First-principles data

crystal, symmetry, system, functional, remark, result
Ga3 Ni1, P4_2/mnm, -, PBEsol+DMFT, -, max. long-lived d moment (PM state) 0.048 μB; largest unscreened (instantaneous) d-shell local moment 0.968 μB; quasiparticle mass enhancement factor m*/mb 1.081
Mn3CuAl4, P4/mmm, "Zn substituting for Mn (site 2 of 2), 1 in 12", PBEsol+DMFT, -, max. long-lived d moment (PM state) 2.283 μB; largest unscreened (instantaneous) d-shell local moment 2.766 μB
Co4InS8, F-43m, -, PBEsol+DMFT, -, max. long-lived d moment (PM state) 0.128 μB; largest unscreened (instantaneous) d-shell local moment 1.306 μB; quasiparticle mass enhancement factor m*/mb 1.143
Cr1 Ta3, Fm-3m, -, PBEsol+DMFT, -, max. long-lived d moment (PM state) 0.504 μB; largest unscreened (instantaneous) d-shell local moment 2.093 μB; quasiparticle mass enhancement factor m*/mb 1.179
copper molybdate (CuMoO4), Cmcm, "neutral missing Mo atom, 36-atom simulation cell", PBEsol+DMFT, -, max. long-lived d moment (PM state) 0.951 μB; largest unscreened (instantaneous) d-shell local moment 1.050 μB
Ni1 Rh3, I4/mmm, "(1 0 0)-oriented surface, 5.6 Å thick film", PBEsol+DMFT, -, max. long-lived d moment (PM state) 0.328 μB; largest unscreened (instantaneous) d-shell local moment 1.311 μB; quasiparticle mass enhancement factor m*/mb 1.531
O3 Sr1 V1, R-3m, -, PBEsol+DMFT, -, max. long-lived d moment (PM state) 0.401 μB; largest unscreened (instantaneous) d-shell local moment 1.575 μB; quasiparticle mass enhancement factor m*/mb 1.627
Cr2 Mn1 Se6 Ti1, R3, "Zn substituting for Cr (site 1 of 2), 1-in-6 replacement", PBEsol+DMFT, -, max. long-lived d moment (PM state) 4.527 μB; largest unscreened (instantaneous) d-shell local moment 4.586 μB
As1 Mn1 S2 Se2, P-1, -, PBEsol+DMFT, -, max. long-lived d moment (PM state) 2.684 μB; largest unscreened (instantaneous) d-shell local moment 3.023 μB
Cr23C6, Fm-3m, "Al substituting for Cr (4-fold site), 1 in 23", PBEsol+DMFT, -, max. long-lived d moment (PM state) 0.578 μB; largest unscreened (instantaneous) d-shell local moment 2.119 μB
Fe-langasite Ba3Fe3Si2NbO14, -, "Ge substituting for Si, 1-in-4 replacement", PBEsol+DMFT, not the ground state, max. long-lived d moment (PM state) 4.679 μB; largest unscreened (instantaneous) d-shell local moment 4.709 μB
Al2 Ir3 Mn1, P-3m1, "(10-10)-oriented surface, 7.3 Å thick film", PBEsol+DMFT, -, max. long-lived d moment (PM state) 3.434 μB; largest unscreened (instantaneous) d-shell local moment 3.629 μB
Fe2 Ge1, I4/mmm, "(1 1 0)-oriented surface, 10.8 Å thick film", PBEsol+DMFT, -, max. long-lived d moment (PM state) 2.047 μB; largest unscreened (instantaneous) d-shell local moment 2.485 μB
FePt2Ni, P4/mmm, "W substituting for Ni, 1 in 8", PBEsol+DMFT, -, max. long-lived d moment (PM state) 2.784 μB; largest unscreened (instantaneous) d-shell local moment 2.951 μB
gamma-Si3N4, Fd-3m, "Pd substituting for Si (6-fold site), 4.17% Pd", PBEsol+DMFT, -, max. long-lived d moment (PM state) 0.000 μB; largest unscreened (instantaneous) d-shell local moment 1.074 μB
Ta2CrMo2Fe, C2/m, -, PBEsol+DMFT, -, max. long-lived d moment (PM state) 0.892 μB; largest unscreened (instantaneous) d-shell local moment 2.000 μB; quasiparticle mass enhancement factor m*/mb 1.448
As2 Ca1 Co4, P4_2/mnm, "(1 0 0)-oriented surface, 14.4 Å thick film", PBEsol+DMFT, -, max. long-lived d moment (PM state) 1.013 μB; largest unscreened (instantaneous) d-shell local moment 1.634 μB; quasiparticle mass enhancement factor m*/mb 2.099
cadmium ferrite (CdFe2O4), I4_1/amd, "neutral missing Cd atom, 28-atom simulation cell", PBEsol+DMFT, -, max. long-lived d moment (PM state) 4.657 μB; largest unscreened (instantaneous) d-shell local moment 4.692 μB
L12 MnPt3, Pm-3m, "Pb substituting for Mn, 1-in-8 replacement", PBEsol+DMFT, -, max. long-lived d moment (PM state) 3.935 μB; largest unscreened (instantaneous) d-shell local moment 4.042 μB
Cu3 Fe1 Zr4, P4/mmm, -, PBEsol+DMFT, -, max. long-lived d moment (PM state) 0.576 μB; largest unscreened (instantaneous) d-shell local moment 1.778 μB; quasiparticle mass enhancement factor m*/mb 1.217
Ag1 Al2 Cu9 Ni3, Cm, -, PBEsol+DMFT, -, max. long-lived d moment (PM state) 0.123 μB; largest unscreened (instantaneous) d-shell local moment 0.977 μB; quasiparticle mass enhancement factor m*/mb 1.321
Cs1 Mo1 O3, P2_1/m, -, PBEsol+DMFT, -, max. long-lived d moment (PM state) 0.894 μB; largest unscreened (instantaneous) d-shell local moment 1.662 μB
Al2 Fe1 Mg1 Rh4, P4/mmm, -, PBEsol+DMFT, -, max. long-lived d moment (PM state) 2.982 μB; largest unscreened (instantaneous) d-shell local moment 3.117 μB
Cs2MnBr6, Fm-3m, "Bi substituting for Mn, 1 in 4", PBEsol+DMFT, -, max. long-lived d moment (PM state) 3.442 μB; largest unscreened (instantaneous) d-shell local moment 3.643 μB